Computed values

According to r2SCAN with HSE06 band edges, a Pr dopant on a Ca site in orthorhombic Ca2Si (growth environment most conducive to this defect, lattice site 4c (0.15, 0.25, 0.58)) (remark: further charges may be stable) has a formation energy with Fermi level at valence band top (charge +1) of -0.20 eV and a formation energy with Fermi level at valence band top (charge 0) of 0.51 eV.